| formula | space group | case | functional | result |
|---|---|---|---|---|
| ZrHfO4 | Pc, no. 7 | +0.5% biaxial strain parallel to (001) | r²SCAN | lowest optical phonon at the zone centre (negative if imaginary) 123.2 cm⁻¹; mean electronic relative permittivity 4.871; long-wavelength refractive index (mean over directions) 2.207 |
| TiHf2SiO8 | I-4m2, no. 119 | at a pressure of 3 GPa | PBEsol | lowest optical phonon at the zone centre (negative if imaginary) 98.00 cm⁻¹; mean lattice thermal conductivity at 300 K 5.504 W/(m K); lattice thermal conductivity across the c axis at 300 K 5.449 W/(m K); lattice thermal conductivity along the c axis at 300 K 5.614 W/(m K); mean lattice thermal conductivity at 300 K with a single isotope of each element 5.517 W/(m K) |
| TaCs2SCl5 | I4mm, no. 107 | - | PET-MAD-S 1.6+D3(BJ) (machine-learned potential) | lowest optical phonon at the zone centre (negative if imaginary) 61.14 cm⁻¹ |
| B2 AlIr | Pm-3m, no. 221 | +2.25% biaxial strain parallel to (110) | r²SCAN | lowest optical phonon at the zone centre (negative if imaginary) 243.5 cm⁻¹ |
| Ga3BN2P2 | P-4m2, no. 115 | in the Al3BN2P2 lattice | PBEsol | lowest optical phonon at the zone centre (negative if imaginary) 111.1 cm⁻¹ |
| BiAg2Ni3 | P-6m2, no. 187 | - | HSE06 | lowest optical phonon at the zone centre (negative if imaginary) 11.63 cm⁻¹ |
| In5N4P | R3m, no. 160 | under uniaxial strain of -1.5% in the [0001] direction | PET-OMat-S (machine-learned potential) | lowest optical phonon at the zone centre (negative if imaginary) 37.69 cm⁻¹ |
| In3AsS3 | Cm, no. 8 | under uniaxial strain of +1.5% in the [001] direction | HSE06 | lowest optical phonon at the zone centre (negative if imaginary) 38.19 cm⁻¹ |